r2SCAN predicts that the (010) surface plane of Na₆(BO₄)(BO₃) (P1̄) has a surface energy γ of 0.5 J/m².

r2SCAN predicts that the (102) surface of MgNb2Ir2Zn3 (I-42d) has a surface energy γ of 2.0 J/m².

r2SCAN gives the (310) surface plane of HfAl₂ (Cmmm) a surface energy γ of 1.9 J/m².

r2SCAN+rVV10 gives the (120) surface of VO2F (P21/c) a surface energy γ of 0.3 J/m².

r2SCAN predicts that the (112̄0) surface plane of SrNi₂In₃ (P6/mmm) (spin polarisation off) has a surface energy γ of 0.9 J/m².

r2SCAN predicts that the (0001) surface plane of Ba₂Zr₂Al₇Pb (P3̄m1) has a surface energy γ of 0.2 J/m².

r2SCAN gives the (110) surface plane of CuAlBPN₄ (I4̄) (remark: may be polar) a surface energy γ of 2.2 J/m².

r2SCAN gives the (201̄) surface plane of CaY₃CuAu₃Si₄ (C2/m) a surface energy γ of 1.2 J/m².

r2SCAN+U+rVV10 gives the (100) surface plane of Cs₂Cu₃O₄ (C2/m) a surface energy γ of 0.2 J/m².

r2SCAN predicts that the (111) surface plane of NbPt (Pmma) has a surface energy γ of 2.2 J/m².

r2SCAN+rVV10 predicts that the (001) surface plane of Sc₃RuBr₄ (P2₁/m) has a surface energy γ of 0.1 J/m².

r2SCAN predicts that the (131) surface of Sr2Fe4GeAs3 (Pmn21) has a surface energy γ of 0.7 J/m².

r2SCAN predicts that the (101̄) surface plane of pseudowollastonite-type YSiO₂N (C2/c) has a surface energy γ of 1.2 J/m².

r2SCAN+rVV10 predicts that the (10-14) surface of ReN2H (P63mc) has a surface energy γ of 2.2 J/m².

r2SCAN predicts that the (011̄2) surface plane of Al₃RhO₆ (R3) has a surface energy γ of 1.8 J/m².

r2SCAN predicts that the (112) surface plane of PrPdGa₂ (Cmcm) has a surface energy γ of 1.1 J/m².

r2SCAN gives the (301̄) surface plane of CuNbO₃ (C2/m) a surface energy γ of 0.5 J/m².

r2SCAN predicts that the (114) surface plane of ZrAl3-type MnPd₃ has a surface energy γ of 1.5 J/m².

r2SCAN gives the (221̄) surface plane of Lu₂Hf₂O₇ (Cm) a surface energy γ of 1.1 J/m².

r2SCAN predicts that the (110) surface plane of Zn₄PoSe₃ (I4̄2m) has a surface energy γ of 0.3 J/m².

r2SCAN gives the (110) surface plane of YAg₄SnSb₂Te₈ (C2/m) a surface energy γ of 0.3 J/m².

r2SCAN predicts that the (170) surface plane of CrNiB₃ (Cmcm) has a surface energy γ of 2.1 J/m².

r2SCAN predicts that the (111) surface of MnIrB2 (Amm2) has a surface energy γ of 1.4 J/m².

r2SCAN predicts that the (112̄0) surface plane of Ti₂FeAl₃ (R3̄m) has a surface energy γ of 1.9 J/m².

r2SCAN predicts that the (110) surface plane of TaCoSi (F4̄3m) (spin polarisation off) has a surface energy γ of 3.0 J/m².

r2SCAN predicts that the (001) surface of AgCu3I4 (I-42m) has a surface energy γ of 0.2 J/m².

r2SCAN+U gives the (100) surface of Ca2MnSnO6 (P21/c) a surface energy γ of 1.4 J/m².

r2SCAN+rVV10 predicts that the (001) surface plane of Al₃SbP₂ (P4̄2₁m) (same facet, different termination) (remark: may be polar) has a surface energy γ of 1.7 J/m².

r2SCAN+rVV10 predicts that the (012) surface plane of Cs₁₂Ag₅BiCuV₅Te₂₀Se₄ (F222) has a surface energy γ of 0.2 J/m².

PBEsol predicts that the (201) surface of La2BC (C2/m) has a surface energy γ of 0.7 J/m².

r2SCAN+U+rVV10 predicts that the (100) surface plane of Li₂MoO₄ (Fd3̄m) has a surface energy γ of 0.7 J/m².

r2SCAN+U+rVV10 gives the (301) surface plane of NaCu₂O₄ (I4₁/a) a surface energy γ of 0.7 J/m².